Crystal; Space group; Method; Inversion energy by G0W0 (negative if inverted) [eV]; Margin of the class by G0W0 [eV]
LiAlTi2N4; P2/m, no. 10; G₀W₀@HSE06 with spin-orbit coupling; 1.00; 1.00
Ir3Ge7; Im-3m, no. 229; G₀W₀@HSE06 with spin-orbit coupling; 0.00; 0.00
RaB6; Pm-3m; G₀W₀@HSE06 with spin-orbit coupling; 1.07; 1.07